| Compound | Case | Method | Remark | Bond dissociation enthalpy (BDE) at 298 K [kJ mol⁻¹] | Entropy change of the reaction at 298 K and 1 bar [J/(mol K)] |
|---|---|---|---|---|---|
| gas-phase reaction Ga(thd)3 → Ga(thd)2 + thd | thd: 2,2,6,6-tetramethyl-3,5-heptanedionato | PBE0-D3(BJ) | not checked against measurements | 411.4 | 243 |